Simulation summary

r²SCAN gives NdMg3 [Fm-3m] a density of 3.55 g/cc, a decomposition energy ΔE$_d$ (compound minus competing phases) of -35 meV per atom and a Fermi-level density of states of 0.45 per eV per atom.
r²SCAN predicts that orthorhombic TaMoB$_2$ [Amm2, No. 38] has an elongation of the equilibrium morphology of 1.02, a degree of flatness of the equilibrium particle shape of 1, a surface area fraction of the dominant form on the equilibrium crystal shape of 54 %, an average surface energy γ$_{avg}$ of the Wulff particle of 3.003 J/m^2, a 5 nm particle formation energy of -0.450 eV per atom and a sphericity (Wulff construction) of 0.93.